Task: estimate the r²SCAN result for an O atom (bonded to 2 In and 1 Ga at 1.83 to 2.13 Å) in amorphous In-Ga-Zn oxide (In:Ga:Zn = 2:3:1) (defect-free, quenched sample 6) (remark: such values missed their lab check; a learned potential made the glass).
Answer: ¹⁷O QCC (C_Q) 4.98 MHz and EFG asymmetry parameter η 0.32

Q: What does RPBE + transition-state theory with a kT/h prefactor give for a Si dangling bond (three O back bonds) near the SiO2/Si(001) interface (model 3) (3.6 Å into the amorphous SiO2 from interface 2, total charge 0, reaction: Si-H + H2O → Si-OH + H2) (remark: one path at one site in one model; not checked against measurements)?
A: The log₁₀ of the forward reaction rate (s⁻¹) including zero-point energy at 125 °C is -3.0, the log₁₀ of the forward reaction rate (s⁻¹) including zero-point energy at 400 °C is 3.7, the zero-point-corrected log10 of the reverse reaction rate in s⁻¹ at 125 °C is -14.0 and the zero-point-corrected log10 of the reverse reaction rate in s⁻¹ at 400 °C is -2.8.

Q: What does r²SCAN give for the Mg_Si-C_O complex in alpha-quartz silicon(IV) oxide (#154) (lowest-energy structure taken separately for each charge) (remark: the supercell may bias an open shell's anisotropy; depends on the cell's size; not checked against measurements)?
A: The min eig(P_ij), elastic dipole tensor, q = -1, E_F − E_VBM = 0 (positive for expansion) is -11.3 eV, the intermediate principal component of the defect elastic dipole in charge state -1, Fermi energy at the valence-band maximum, positive for a defect that expands the host is 1.1 eV and the elastic dipole tensor, max. principal value (q = -1, E_F at VBM, > 0 for expansion) is 16.4 eV.

Q: What does r²SCAN give for an O atom (bonded to 3 In and 1 Zn; 3.27 Å from the defect) at an O vacancy with one H 2.6 Å away (charge -1; as H on metal; the missing O was bonded to 2 In and 2 Zn; the metals nearest to the vacant site are In at 1.6 Å, In at 1.9 Å, Zn at 2.6 Å, Zn at 2.7 Å and Zn at 2.9 Å) in amorphous In-Ga-Zn oxide (In:Ga:Zn = 5:1:6) (remark: such values missed their lab check; a learned potential made the glass; it may ionize in a larger cell; metals trap two of the electrons, and in HSE06 such forms are almost never as stable as charge +1)?
A: The ¹⁷O QCC (C_Q) is 2.99 MHz and the EFG asymmetry parameter η is 0.28.

Task: estimate the HSE result for the Ru_Al defect in wurtzite aluminium nitride (charge +2, spin 1/2, about Cs symmetry, nucleus: Al with 4 N at 1.87 to 1.96 Å, 3.2 Å from the atom with the most spin).
Answer: e²qQ/h of ²⁷Al 6.94 MHz, EFG asymmetry parameter η 0.22, atomic spin population (Voronoi partitioning) 0.007 electrons, net s-electron spin within the atom's projector augmented-wave sphere 0.001 electrons, local p-channel spin population (PAW-sphere projection) 0.005 electrons and atomic d spin population ρ_d (PAW sphere) 0.002 electrons

Q: What does PBEsol on r2SCAN geometries give for the Pt_Si defect in Pd2Si (dipalladium silicide) (#189) (lowest-energy inequivalent site) (remark: not checked against measurements)?
A: The heat of solution of platinum (references: bulk Pt and bulk Si) is 2.53 eV.

Task: estimate the r²SCAN result for an In atom (bonded to 5 O and 1 H; to 6 O without the defect; 1.96 Å from the defect) at interstitial H (charge -1; as H on metal; nearest metals In at 1.8 Å, In at 2.0 Å, Zn at 2.9 Å, Zn at 3.1 Å and In at 3.4 Å) in amorphous In-Zn oxide (In:Zn = 2:1) (remark: not checked against measurements; a learned potential made the glass; usually not the lowest form at this charge; without the cell's charged background, about 0.2 eV higher per unit of positive charge; with the core hole its sign may differ).
Answer: initial-state In 1s core-level shift (CLS) from the mean In binding energy in the defect-free film 0.16 eV and In 1s binding energy shift in the initial-state approximation, relative to the same atom without the defect -0.01 eV

Q: What does HSE06 on r2SCAN geometries give for the P-4m2 phase of GaAlAs2 with zinc substituted for 6.25% of its gallium atoms (6.8×10²⁰ dopants per cm³) (periodically doped ordered alloy, neutral impurities, r2SCAN cell parameters from before doping, excluding SOC) (remark: not checked against measurements)?
A: The doping-induced shift of the lowest level of the split conduction band edge is 0.044 eV, the spectral weight of the lowest level formed by splitting of the conduction band edge E_c is 73 %, the dopant-induced shift of the second-lowest CBM sublevel is 0.212 eV and the spectral weight of the second-lowest sublevel of the split CBM is 20 %.